Calculated properties

1. CsZn4P3 [P4/mmm], -1.2% uniaxial strain along [001]: PBEsol energy relative to the unstrained cell 0.415 meV/atom, uniaxial stress, positive in tension -0.420 GPa
2. zinc blende aluminum monophosphide, uniaxial strain ε = +2.4% along [111]: LDA energy relative to the unstrained cell 5.369 meV/atom, uniaxial stress, positive in tension 3.589 GPa
3. tetragonal O1 S1 Zn2 [I$\bar{4}$2d], (100) biaxial strain, ε = -3.6%: PBEsol energy relative to the unstrained cell 13.87 meV/atom, mean in-plane stress, positive in tension -3.894 GPa
4. tetragonal La2 O2 P1 Sb1 Zn2 [P4mm], uniaxial ε_[100] = +3%, ε$_⊥$ = 0: LDA energy relative to the unstrained cell 8.164 meV/atom, uniaxial stress, positive in tension 4.453 GPa
5. triclinic Cu2 S3 Se1 Sn1 Zn1 [P1], uniaxial ε_[010] = +2%, ε$_⊥$ = 0: r2SCAN energy relative to the unstrained cell 2.516 meV/atom, uniaxial stress, positive in tension 1.914 GPa
6. B2NAs [P-4m2], +1.6% uniaxial strain along [001]: r2SCAN+rVV10 energy relative to the unstrained cell 3.106 meV/atom, uniaxial stress, positive in tension 6.749 GPa
7. hexagonal C3 N1 Sc5 [P6$_3$mc], sheared by +3% between the [0001] and [1$\bar{1}$00] axes: PBEsol energy relative to the unstrained cell 0.865 meV/atom, shear stress 0.970 GPa
8. beta-trisilicon tetranitride [P6$_3$/m], (0001) biaxial strain, ε = +0.5%: LDA energy relative to the unstrained cell 0.901 meV/atom, mean in-plane stress, positive in tension 2.806 GPa
9. hexagonal cadmium(II) selenide, (11$\bar{2}$0) biaxial strain, ε = -1%: bond-order (force field) energy relative to the unstrained cell 1.319 meV/atom, mean in-plane stress, positive in tension -0.861 GPa
10. orthorhombic Ge1 Ni1 Ti1 [Pnma], (001) biaxial strain, ε = +1.5%: r2SCAN+rVV10 energy relative to the unstrained cell 5.584 meV/atom, mean in-plane stress, positive in tension 4.293 GPa
11. rhombohedral Ag3 Na3 Sb2 [R$\bar{3}$m], uniaxial strain ε = +2% along [0001]: PBEsol energy relative to the unstrained cell 1.270 meV/atom, uniaxial stress, positive in tension 0.798 GPa
12. orthorhombic I3 Rb2 Tl1 [Immm], (001) biaxial strain, ε = +1.5%: PBEsol energy relative to the unstrained cell 1.307 meV/atom, mean in-plane stress, positive in tension 0.304 GPa